First-principles data

HSE06 gives triclinic C22H28Cd3N2O14P2 (space group P-1) a calculated Eg of 4.8 eV.

r2SCAN+rVV10 predicts that triclinic C26H18Cl2N2Pd (space group P-1) has a formation energy of 0.0 eV per atom.

r2SCAN+U shifted to the HSE06 gap gives NiSbO2 (space group C2221) a calculated blueshift of the absorption onset from the bandgap of 0.01 eV, a direct-transition absorption onset at α = 10 × 10⁴ cm⁻¹ of 1.56 eV, a direct absorption coefficient at 589 nm of 16 per μm and an ideal solar conversion efficiency of a 0.5 micron thick PV cell without phonon-assisted absorption of 26.1 %.

r2SCAN+rVV10 gives triclinic C18H20Ag2N4O6S2 (space group P-1) a formation energy of -0.2 eV per atom.